{"compound": "Cd2CrSbO6", "space_group": "P21/c, #14", "method": "DFT (PBE)", "net magnetization [μB/atom]": 0.30}
{"compound": "ordered Ba0.25Ca0.75Se", "space_group": "P-6m2, #187", "method": "r2SCAN meta-GGA", "net magnetization [μB/atom]": 0.00}
{"compound": "KCuPdSe5", "space_group": "P21/m", "method": "r2SCAN meta-GGA", "net magnetization [μB/atom]": 0.00}
{"compound": "KTiF4", "space_group": "Cmcm, #63", "method": "r2SCAN+U", "net magnetization [μB/atom]": 0.00}
{"compound": "CsHg2GaF6", "space_group": "I-4, #82", "method": "HSE06 hybrid DFT", "net magnetization [μB/atom]": 0.00}
{"compound": "Hg2TeCl2", "space_group": "P21/m, #11", "method": "r2SCAN+rVV10", "net magnetization [μB/atom]": 0.00}
{"compound": "V8O7F2", "space_group": "P-3m1, #164", "method": "r2SCAN+U+rVV10", "net magnetization [μB/atom]": 0.00}
{"compound": "CoMnO3(OH)", "space_group": "P21, #4", "method": "r2SCAN+U", "net magnetization [μB/atom]": 0.00}
{"compound": "Li4YScSi4", "space_group": "P4/mmm, #123", "method": "DFT (PBE)", "net magnetization [μB/atom]": 0.00}
{"compound": "SrMn2N2", "space_group": "P-3m1", "method": "r2SCAN meta-GGA", "net magnetization [μB/atom]": 0.00}
{"compound": "TaNb2Bi3", "space_group": "Cmme", "method": "DFT (PBE)", "net magnetization [μB/atom]": 0.00}
{"compound": "KPrI6", "space_group": "P2/m, #10", "method": "r2SCAN+rVV10", "remark": "4f moments left out", "net magnetization [μB/atom]": 0.00}